DFT results

| compound | system | functional | remark | quadrupole coupling C_Q of ²H [MHz] | field-gradient asymmetry η |
|---|---|---|---|---|---|
| amorphous form of InGaZnO4 | H atom (neighbours Zn at 1.67 Å (which has 3 O), Ga at 2.07 Å (5 O), In at 2.26 Å (4 O); nearest O at 2.46 and 2.69 Å) at an O vacancy holding one H (charge -1; as H on metal; the missing O was bonded to 2 In, 1 Ga and 1 Zn; nearest metals Zn at 1.6 Å, Ga at 2.2 Å, In at 2.4 Å, Ga at 3.1 Å and In at 3.3 Å) | r2SCAN | such values missed their lab check, which had only other elements; a learned potential made the glass; metals trap two of the electrons, and in HSE06 such forms are almost never as stable as charge +1 | 0.051 | 0.45 |